Calculated properties

Crystal & Space group & Case & Theory & Calculated band gap [eV] & expt. \\
\hline
strontium orthovanadate (Sr$_{3}$V$_{2}$O$_{8}$) & C2 & (001) biaxial strain, ε = +1.6% & SOGGA11 & 3.80 & unstrained Sr3V2O8 (rhombohedral, R-3m): optical gap = 3.85 eV (fundamental absorption boundary, optical absorption) \\
C$_{48}$H$_{20}$Cl$_{4}$ & P$\bar{1}$ & - & HSE06+D3(BJ) & 2.72 & - \\
alpha-B2O3 & P3121 & started as P31 & DFT-PBEsol & 6.33 & band gap = 9.0 eV (α, hexagonal) \\
AuRhSe$_{2}$ & P6$_{3}$/mmc & +2.25% shear, axes [0001] and [11$\bar{2}$0] & DFT-HSE06 & 0.89 & - \\
Rh$_{3}$IrAl$_{4}$ & P4/mmm & - & TM & 0.00 & - \\
Hf$_{2}$GeSiO$_{8}$ & P$\bar{4}$m2 & (001) biaxial strain, ε = +1.5% & mBJ & 4.16 & - \\
CsInZnF6 & P312 & - & DFT-HSE06 & 6.69 & - \\
V$_{3}$Mo$_{3}$Si$_{2}$ & R32 & +1.8% shear, axes [1$\bar{1}$00] and [0001] & DFT-PBEsol & 0.00 & - \\
dicobalt carbide (Co$_{2}$C) & Pnnm & +1.6% uniaxial deformation along [001], cell otherwise fixed & DFT (LDA) & 0.00 & - \\
InGaSTe & R3m & - & TM & 0.83 & - \\
aluminium monotelluride (AlTe) & Fm$\bar{3}$m & at the lattice parameters of InTe & N12-SX & 0.00 & - \\
pyrochlore indium digermanate & - & - & DFT-r2SCAN & 2.02 & In2Ge2O7 (C2/m): band gap = 4.43 eV \\
LiSr$_{2}$AuO$_{4}$ & P4/mmm & (001) biaxial strain, ε = -2% & DFT-HSE06 & 2.80 & - \\
B$_{3}$N$_{2}$As & Fmm2 & - & rev-vdW-DF2 & 0.00 & - \\
InSb & P-6m2 & - & DFT-HSE06 & 0.00 & InSb (sphalerite, F-43m): band gap = 0.18 eV (at Γ) \\
InAlAsSb & P2$_{1}$/m & - & AM05 & 0.00 & - \\